First-principles data

low-density amorphous structure of InGaZnO₄ at 5.24 grams per cubic centimetre, O atom (neighbours Zn at 1.87 Å (which has 4 O), Zn at 1.97 Å (4 O), In at 2.06 Å (5 O); 2.54 Å from the defect) at interstitial H (charge 0; as H on metal; nearest metals Zn at 1.7 Å, In at 2.2 Å, Zn at 2.5 Å, Ga at 2.8 Å and In at 3.1 Å) | LAK on r2SCAN geometries (remark: a learned potential made the glass; the structure isn't a minimum in HSE06; this form is never the stable one in HSE06) | contact hyperfine parameter for O-17 -30.8 MHz | ¹⁷O hyperfine tensor eigenvalue closest to zero -13.5 MHz | ¹⁷O hyperfine tensor eigenvalue of second-largest magnitude -13.9 MHz | ¹⁷O hyperfine tensor eigenvalue of greatest magnitude -64.8 MHz